Compound  Symmetry  Case  Theory  Defect formation enthalpy with the Fermi energy at midgap [eV]
BaGa2Ge2O8  P21/c  Ge on Ga's site, site 4e at 0.07 0.69 0.06, in the growth that favours it most  r2SCAN with HSE06 band edges  -0.75